Simulation summary

At the HSE06 level, interstitial O near the interfaces of SiO2 on 4H-SiC(0001) and (000-1) (4.6 Å from interface 1 into the 4H-SiC, Si-face (0001) 4H-SiC in contact with SiO2, 1×C + 1×Si bonds for Q = 0, 3×Si bonds for Q = -2) (remark: one site in one model; a metastable level; a charge may be bound only by the small cell; this method missed its lab check) shows a -1/-2 trap level above the valence band edge of 4H-SiC of 2.36 eV, a -1/-2 defect level measured down from the conduction-band bottom of 4H-SiC of 0.78 eV, an ε(-1/-2) − E_VBM, a-SiO2 of 4.47 eV and an E_c − E(-1/-2), amorphous SiO2 of 3.00 eV.